First-principles data

According to PBEsol, ordered In0.8Al0.2P (I-4m2) (remark: doubtful) has a mean high-frequency relative permittivity of 10.55 and a zero-frequency electronic refractive index (directional average) of 3.248.
At the PBEsol level, chalcopyrite MgSnAs2 (I-42d) shows a ΔHf of -0.27 eV/atom.
At the SevenNet-l3i5 (machine-learned potential) level, Rb4H2O2BrCl (Pm) shows a bulk modulus B0 of 11 GPa.
At the optB86b-vdW level, Ba3GeSn2O9 (P-3m1) shows a calculated smallest direct gap of 0.566 eV.
At the r2SCAN+SOC level, Cd2Mg2STe3 (P3m1) shows a calculated smallest direct gap of 1.383 eV.
At the r²SCAN level, Zn6S3TeSe2 (C2) shows a cell volume per atom of 22.0 Å^3/atom.
At the PBEsol+U level, TaNbV2O10 (Amm2) shows a hole conductivity effective mass (directional harmonic mean) of 1.744 m₀.
According to MACE-MPA-0 (machine-learned potential), Sr2YFeO6 (Fm-3m) (remark: not the ground state) has a cell volume per atom of 13.6 Å^3/atom.
According to LDA, LuTaC2 (R-3m) has a DOS near EF (about ±0.2 eV) of 0.161 states/eV per atom and an average electron speed at the Fermi level of 5.344 10⁵ m/s.
At the MVS level, Ca2SnTe3 (P-3m1) shows a conduction-band effective mass of 0.41 m₀.
According to LDA, K2SnH6 (Fm-3m) has a hole conductivity effective mass (directional harmonic mean) of 0.607 m₀, a G_VRH of 10.32 GPa, a modulus of elasticity (Hill average) of 26.51 GPa, a C11 of 31.30 GPa and a C12 of 15.09 GPa.
According to PET-OMat-S (machine-learned potential), Cu5NiSn3Sb3 (R3) has a bulk modulus B0 of 78 GPa.
According to HSE06, Pb3ZnSe4 (P4/mmm) has a calculated E_gap of 0.45 eV.
At the r²SCAN level, NaLaAuSb (F-43m) shows a ρ_calc of 7.438 g cm⁻³, an average nearest-neighbor distance of 3.266 Å, an a of 7.543 Å and an average distance from the Sb site to its 8 nearest neighbors of 3.266 Å.
At the r²SCAN level, Mg2OS (Pmmn) (+0.8% biaxial strain in the (001) plane) shows a cell volume per atom of 13.9 Å^3/atom.
At the LDA level, K2BiIO6 (Fm-3m) shows a ΔHf of -1.29 eV/atom.
According to r²SCAN, AlYO3 (R-3) has a conduction-band effective mass of 2.07 m₀.
At the MACE-MPA-0 (machine-learned potential) level, MnPt2 (Immm) (remark: not the ground state; without LO-TO splitting) shows a top zone-centre optical mode of 193 cm^-1.
At the HSE06 level, Ta3TiC2Sn2 (P3m1) (remark: doubtful: it includes the strain energy of another functional's geometry) shows a ΔHf of -0.55 eV/atom.
According to MACE-MPA-0 (machine-learned potential), CsRbPdH4 (P-4n2) has a G_VRH of 5.47 GPa, a modulus of elasticity (Hill average) of 14.69 GPa, a highest Γ-point phonon frequency of the simulation cell of 1862 cm^-1, an E_mix (ref. Cs2PdH4 and Rb2PdH4, both P42/mnm) of 6.389 meV atom⁻¹, a ν_VRH of 0.344 and a longitudinal wave velocity of the polycrystalline aggregate of 2.614 km/s.
According to HSE06, Nb2Al (I4/mmm) (remark: without LO-TO splitting) has a top zone-centre optical mode of 305 cm^-1.
According to rVV10, YTeH (C2/m) has a G_VRH of 5.45 GPa, a modulus of elasticity (Hill average) of 13.81 GPa and a ν_VRH of 0.268.
According to r2SCAN+SOC, TiRhPt (Imm2) has a DOS near EF (about ±0.2 eV) of 0.983 states/eV per atom and an average electron speed at the Fermi level of 2.623 10⁵ m/s.
At the PET-MAD-S 1.6 (machine-learned potential) level, Sr2La4Pd3Pt3 (I4/mmm) shows a G_VRH of 17.08 GPa, a modulus of elasticity (Hill average) of 46.92 GPa, a C11 of 82.95 GPa, a C12 of 54.17 GPa, a C13 of 43.99 GPa and a C33 of 106.6 GPa.